{"compound": "CaWO4 (calcium tungsten oxide)", "space_group": "I41/a", "system": "+3% [001] uniaxial strain, lateral dimensions fixed", "method": "r2SCAN", "calculated E_g [eV]": 4.52}
{"compound": "Fe3Ge2", "space_group": "R-3m", "system": "120° spin configuration", "method": "r2SCAN", "remark": "doubtful", "energy referenced to the calculation started from parallel spins [meV per Fe atom]": 300.6}